formula, symmetry, theory, result
CaBe2Ge2-type YIr₂Si₂, -, DFT (r2SCAN), Fermi-level density of states g(E_F) in the presence of SOC 0.46 per eV per atom; binding energy per atom relative to free atoms (SOC included) 6.37 eV atom⁻¹
Ti3Fe5B2, P4/mbm, DFT (r2SCAN), N_3d(E_F) of Ti in states/(eV·Ti atom) 0.24; N_3d(E_F) of Fe in states/(eV·Fe atom) 0.76; N_2p(E_F) of B in states/(eV·B atom) 0.070
Rb₃Np₂PuS₆, "C2/m, No. 12", r²SCAN+rVV10, density-of-states mass of conduction electrons 6.6 m0; N_c at 300 K 4.2e+20 cm^-3; energy difference from the first conduction band to the next with the same spin 0.00 eV; absolute energy difference between the majority- and minority-spin conduction band edges 0.59 eV; effective mass of a hole (m*_h) 2.3 m0; density of states effective mass of holes 3.1 m0
RbNaAg₂Se₂, "P3̄m1, No. 164", r²SCAN+rVV10, density-of-states mass of conduction electrons 0.11 m0; N_c at 300 K 9.3e+17 cm^-3; energy distance from the lowest conduction band to the next 0.93 eV; effective mass of a hole (m*_h) 0.45 m0; density of states effective mass of holes 1.1 m0; valence-band effective DOS at 300 K 2.9e+19 cm^-3
GaTiSnCl6, C2, r²SCAN+U+rVV10, energy above hull (E_hull) 85 meV/atom; calculated density 3.02 g/cm^3; SOC-corrected formation energy -1.340 eV atom⁻¹
Na₂LiNiF₆, "I4/mmm, No. 139", r²SCAN+U, avg. Bader vol. (Na) 9.0 Å3; avg. Bader vol. (Li) 2.6 Å3; avg. Bader vol. (Ni) 6.7 Å3; avg. Bader vol. (F) 13.6 Å3
AgPd₂Te₃, "P3̄m1, No. 164", DFT (r2SCAN), imaginary part of the interband dielectric function at 0.5 eV 29; imaginary part of the interband dielectric function at 0.75 eV 32; imaginary part of the interband dielectric function at 1 eV 31; imaginary part of the interband dielectric function at 1.25 eV 34; imaginary part of the interband dielectric function at 1.5 eV 34; imaginary part of the interband dielectric function at 2 eV 26
Ra₂CuWO₆, "I4/mmm, No. 139", r²SCAN shifted to the HSE06 gap, real part of the refractive index at 589 nm with the electric field perpendicular to c 2.37; refractive index n in the crystallographic c direction at λ = 589 nm 2.10
LaPtCuGe₂, "P4/nmm, No. 129", DFT (r2SCAN), bare Drude plasma energy 5.06 eV; minimum unscreened ħω_p over polarizations 3.93 eV; lowest-energy plasmon 14.23 eV; fraction of incident sunlight absorbed by an opaque specimen 43 %; daylight transmission at 10 nm thickness 32 %; width of the energy range where the principal components of Re ε differ in sign 0.00 eV
ScTiB₃, "Cmcm, No. 63", DFT (r2SCAN), L* value 73; a* (CIELAB colour) -1; b* (CIELAB color) 0.00; CIELAB chroma C* 1
Ba₄Ga₄Al, "P4₂/n, No. 86", DFT (r2SCAN), ΔH_f -0.38 eV atom⁻¹
ScAgZn₄, "P6/mmm, No. 191", DFT (r2SCAN), ΔH_f -0.24 eV atom⁻¹
CsKSn₂Bi₂, "P3m1, No. 156", r²SCAN+rVV10, avg. Bader vol. (Cs) 41.8 Å3; avg. Bader vol. (K) 24.0 Å3; avg. Bader vol. (Sn) 41.5 Å3; avg. Bader vol. (Bi) 46.2 Å3
Zn₅Ga₆, "C2/m, No. 12", DFT (r2SCAN), plasma frequency ω_p 6.07 eV; r.m.s. Fermi speed 10.1 ×10⁵ m/s; λ × ρ_0 14.4 ×10⁻¹⁶ Ω m²; minimum unscreened plasma frequency 5.31 eV; largest principal plasma frequency 6.63 eV; resistivity scaling figure of merit ρλ for the best axis 12.2 ×10⁻¹⁶ Ω m²
Ba₂TmReO₆, "Fm3̄m, No. 225", DFT (r2SCAN), L* value 43; a* (CIELAB colour) -1; b* (CIELAB color) -6; CIELAB chroma C* 6
MgPd₂Au₅, "Pbam, No. 55", DFT (r2SCAN), avg. Bader vol. (Mg) 5.5 Å3; avg. Bader vol. (Pd) 16.8 Å3; avg. Bader vol. (Au) 18.9 Å3